Computed values

compound & space group & method & remark & result \\
\hline
Rh6Zn5Ga & Cmmm & r2SCAN & - & rhodium 4d occupation number per atom 8.7; DOS-weighted average of E − EF over occupied Rh 4d states -2.03 eV; zinc 3d occupation number per atom 10; DOS-weighted average of E − EF over occupied Zn 3d states -6.76 eV; gallium 4s occupation number per atom 1.2; DOS-weighted average of E − EF over occupied Ga 4s states -7.15 eV \\
Ga2In2Au5 & C2/m & r2SCAN & elastically unstable & second-order elastic constant C46 -5.2 GPa \\
Rb3Ac2NpS6 & C2/m & r2SCAN+rVV10 & - & VB1–VB2 splitting in the spin channel of the VBM 0.00 eV \\
Mg3Sb2 & C2/m & r2SCAN+rVV10 & - & antimony 5s occupation number per atom 1.8; DOS-weighted average of E − E_VBM over occupied Sb 5s states -9.20 eV; antimony 5p occupation number per atom 5.0; DOS-weighted average of E − E_VBM over occupied Sb 5p states -2.26 eV \\
Ga2Ni6La3 & Im-3m & r2SCAN & - & lanthanum 5d occupation number per atom 2.5; DOS-weighted average of E − EF over occupied La 5d states -2.46 eV; lanthanum 4f occupation number per atom 0.2; DOS-weighted average of E − EF over occupied La 4f states -1.79 eV; nickel 3d occupation number per atom 8.8; DOS-weighted average of E − EF over occupied Ni 3d states -1.92 eV \\
Np2TlBr6 & C2/m & r2SCAN+rVV10 & - & electron effective mass 7.70 mₑ \\
ZrTiPt2Sn2 & Pm & r2SCAN + SOC & - & r2SCAN Eg w/ SOC 0.93 eV \\
InGd3S6 & Pnnm & HSE06 & - & calculated VBM–CBM gap 1.8 eV \\
C10H4AgN2S8 & Pnnm & r2SCAN+rVV10 & - & reflection dip wavelength λ_dip 740 nm; reflectivity at the bottom of the spectral dip 8 % \\
Cs2SiO6H6 & R-3 & HSE06 & - & calculated min. direct gap 6.14 eV; calculated electronic band gap Eg with SOC included 6.06 eV \\
InZn3Au4Sr2 & P-4m2 & r2SCAN & - & Au–Zn nearest-neighbor distance 2.54 Å; Au–In nearest-neighbor distance 2.74 Å; Sr–Au nearest-neighbor distance 3.39 Å \\
CrScC2 & P6_3/mmc & r2SCAN & - & average Bader volume of Sc 9.5 Å3; average Bader volume of Cr 9.3 Å3; average Bader volume of C 11.4 Å3 \\
Ag3K3As2 & R-3m & r2SCAN+rVV10 & - & effective mass of electrons in the (001) plane 0.20 mₑ; effective electron mass in the c direction 2.2 mₑ \\
ordered Ta0.875Nb0.125 & I4/mmm & r2SCAN & - & E_form 0.0 eV/atom \\
ZnPt3Mg2 & P-3m1 & r2SCAN & - & DOS at the Fermi level 0.50 per eV per atom \\
PaSc2Na3Te6 & C2/m & r2SCAN+rVV10 & - & average Bader volume of Na 9.9 Å3; average Bader volume of Sc 12.4 Å3; average Bader volume of Pa 23.5 Å3; average Bader volume of Te 46.2 Å3 \\